Ta interstitial in a-Ta50Si20N30, relaxed from the largest voids, site-averaged; r²SCAN (remark: a learned potential made the glass); electrons lost by Ta at its resting site (Bader analysis): 1.26 e; Bader atomic volume of Ta in the relaxed resting position: 13.8 Å3; magnetic moment of Ta at rest: 0.0 Bohr magnetons; first-neighbour distance of the Ta atom at its local energy minimum: 2.10 Å